Calculated properties

| compound | symmetry | functional | result | observed |
|---|---|---|---|---|
| Cs2SbBr5 | I4mm | r2SCAN+rVV10 | formation energy per atom -1.4 eV/atom | Cs2SbBr5 (phase not stated): formation enthalpy = -264.5 kcal/mol, or -1.434 eV/atom (298 K) |
| NaTaB2O6 | R-3 | HSE06 | calculated band gap 5.7 eV | - |
| D03 Mg3Y | Fm-3m | r2SCAN | formation energy per atom -0.1 eV/atom | - |
| InCa3GeI5 | P3m1 | optB86b-vdW | ρ 4.23 g/cm3; formation energy ΔEcp relative to the most competing phases 68 meV atom⁻¹ | - |
| arsenopyrite-type rhodium diantimonide | - | PBE | ρ 8.49 g/cm3; formation energy ΔEcp relative to the most competing phases -33 meV atom⁻¹; cohesive energy 4.15 eV/atom; DOS at EF 0.04 per eV per atom | density = 8.89 g/cm³ (X-ray density) |
| Ga2ZnIr | P42/mnm | PBE | magnetization M 0.0 μ_B/atom | - |
| W2Te3Se | R3m | r2SCAN+rVV10 | energy of exfoliation 21.3 meV/Å^2 | - |
| ScNi5 | P6/mmm | r2SCAN | magnetization M 0.3 μ_B/atom | - |
| Be11C4N2 | P-4m2 | r2SCAN+rVV10 | ρ 2.53 g/cm3; formation energy ΔEcp relative to the most competing phases 62 meV atom⁻¹; cohesive energy 5.41 eV/atom | - |
| rutile germanium oxide | P42/mnm | HSE06 | formation energy per atom -1.7 eV/atom | formation enthalpy = -580.2 kJ/mol (crII, 298.15 K) |
| Ni2Cd3Cu2O8 | C2/m | r2SCAN | magnetization M 0.0 μ_B/atom | - |
| Ti2Lu2Ba4O11 | R32 | HSE06 | calculated minimum direct energy gap 5.74 eV; ρ 6.28 g/cm3 | - |
| PdCsBr3 | Pm-3m | r2SCAN | average volume per atom 29 Å3/atom | - |
| GaHgBa | P63/mmc | r2SCAN+rVV10 | shear modulus 17 GPa; elastic modulus (E) 45 GPa | - |
| tetragonal double perovskite barium yttrium tantalate | - | r2SCAN | average volume per atom 15 Å3/atom | - |
| EuRb4Si2Te6 | C2 | PBE | maximum magnetic moment on an individual atom 6.88 μ_B; saturation magnetization 0.15 T; min(E_non-FM) − EFM 0.0 meV per magnetic atom | - |
| AlLiSiS4 | Pc | r2SCAN | calculated band gap 3.9 eV | - |
| Mg4Gd3Sr2 | I4/mmm | PBE | shear modulus 16 GPa; elastic modulus (E) 40 GPa | - |
| thallium(I) tetrafluoroborate | I41/amd | r2SCAN+rVV10 | magnetization M 0.0 μ_B/atom | - |
| hexagonal dilithium peroxide | P63/mmc | r2SCAN | ρ 2.39 g/cm3; cohesive energy 3.74 eV/atom | density = 2.36 g/cm³ (given as specific gravity) |
| CoFe3YLu | R-3m | r2SCAN | magnetization M 1.2 μ_B/atom | - |
| PaLi8O6 | R-3 | r2SCAN+rVV10 | average volume per atom 10 Å3/atom | - |
| ZnBaSiS4 | Ama2 | HSE06 | calculated minimum direct energy gap 4.01 eV | - |
| bcc thallium metal | - | r2SCAN | magnetization M 0.0 μ_B/atom | - |
| Rb2ZrF6 | P-3m1 | HSE06 | calculated minimum direct energy gap 9.12 eV | - |
| FePt2Al3 | P-3m1 | r2SCAN | average volume per atom 14 Å3/atom | - |
| Mo3Cs3Se4 | P63/m | r2SCAN | ρ 4.37 g/cm3; formation energy ΔEcp relative to the most competing phases 46 meV atom⁻¹; cohesive energy 3.86 eV/atom; DOS at EF 0.04 per eV per atom | - |
| Li2ZnCl4 | I-42m | DD-r2SCANH with spin-orbit coupling | calculated band gap 8.5 eV | - |
| Fe2CsO4 | P-62c | r2SCAN+U | formation energy per atom -1.5 eV/atom | - |
| WTe2 | R3m | r2SCAN+rVV10 | average volume per atom 26 Å3/atom | - |
| Rh2LuGe2 | I4/mmm | r2SCAN | magnetization M 0.0 μ_B/atom | - |
| Sr2FeIrO6 | P4/mmm | r2SCAN | average volume per atom 12 Å3/atom | - |